A Pb_Ir center in IrSc6Te2 (P31m, trigonal) (site fraction 1/6) was studied in HSE06 (remark: doubtful: it includes the strain energy of another functional's geometry), where its substitution energy equals 1.6 eV.
Within PBEsol, BiLa3Te2 (C2/m, monoclinic) is found to have a density of states within about 0.4 eV of the Fermi level of 0.600 states/eV per atom, a shear modulus (Hill average) of 27.83 GPa, a Young's modulus (Hill average) of 72.07 GPa, a Poisson's ratio (Hill average) of 0.295, a longitudinal speed of sound in a polycrystal of 3.627 km/s and a transverse speed of sound in a polycrystal of 1.956 km/s.